Simulation summary

Formula, Case, Method, Remark, Result
wurtzite GaN, "As atom occupying a N lattice site neighboring a Cd atom occupying a Ga lattice site, charge 0, spin 1/2, about Cs symmetry, nucleus: N with 4 Ga at 1.94 to 1.96 Å, 3.2 Å from the atom with the most spin, mean of 2 alike", HSE06, -, isotropic hyperfine parameter A_iso of ¹⁴N 8.02 MHz; nitrogen-14 anisotropic hyperfine parameter (A∥ − a)/2 2.37 MHz; quadrupolar coupling constant C_Q for nitrogen-14 0.47 MHz; EFG asymmetry parameter η 0.83; Voronoi atomic spin population ρ 0.047 electrons; s contribution to the site's PAW-sphere spin magnetisation 0.003 electrons
wurtzite AlN, "Sc atom occupying an Al lattice site neighboring a Zr atom occupying an Al lattice site, charge 0, spin 1/2, about C1 symmetry, nucleus: N with 2 Al at 1.83 to 1.84 Å, 1 Zr at 2.04 Å and 1 Sc at 2.06 Å, 2.04 Å from the atom with the most spin", r²SCAN on HSE06 geometries, in a test radical the isotropic part was over 25% off the all-electron value, isotropic hyperfine parameter A_iso of ¹⁴N 1.06 MHz; nitrogen-14 anisotropic hyperfine parameter (A∥ − a)/2 1.94 MHz